DFT results

Task: estimate the r²SCAN result for YMgSi [Pnma].
Answer: enthalpy of formation -0.59 eV atom⁻¹